Calculated properties

We ran r2SCAN+U on strontium zirconium vanadium oxide (Sr2ZrVO6) (space group P-1, #2) and found that its effective hole mass along a direction 19 degrees from the crystallographic b axis is 14 m₀, its effective hole mass along a direction tilted 16° from the c axis is 27 m₀ and its mh* (15° from a*) is 44 m₀.